{"compound": "MnGaSi", "space_group": "I4/mmm, tetragonal", "system": "-2% (001) biaxial strain", "method": "HISS", "theoretical energy band gap [eV]": 0.00}
{"compound": "Mg2SSe", "space_group": "R-3m, rhombohedral", "method": "r2SCAN meta-GGA", "unit-cell edge length a [Å]": 3.768, "lattice parameter c [Å]": 18.47, "calculated density [g/cc]": 3.502, "mean nearest-neighbour (NN) spacing [Å]": 2.648, "minimum first-shell distance around Mg [Å]": 2.631, "longest Mg–X distance (X = first-shell neighbor) [Å]": 2.699}
{"compound": "CdPbSSe", "space_group": "R3m, rhombohedral", "method": "r2SCANh", "theoretical energy band gap [eV]": 1.66}
{"compound": "NbAuLi", "space_group": "Cmme, orthorhombic", "system": "9 GPa", "method": "PET-OMat-S (machine-learned potential)", "lowest Γ-point phonon frequency excluding acoustic modes (imaginary reported as negative) [1/cm]": 38.92}